Simulation summary

crystal & symmetry & theory & result \\
\hline
BeMg₃Te₂S₂ & Cm, no. 8 & r²SCAN & average distance from Te to the nearest atom 2.453 angstrom; average distance from S to the nearest atom 2.369 angstrom \\
CsSnTeS₂ & P1, no. 1 & GGA-PBEsol & average distance from Te to the nearest atom 2.760 angstrom \\
ordered InSiTe₁.₅S₁.₅ & Cm, no. 8 & r2SCAN+D3(BJ) & average distance from Te to the nearest atom 2.506 angstrom; average distance from S to the nearest atom 2.134 angstrom \\
ordered InSiTe₀.₅S₂.₅ & Cm, no. 8 & r2SCAN+D3(BJ) & average distance from Te to the nearest atom 2.487 angstrom; average distance from S to the nearest atom 2.137 angstrom \\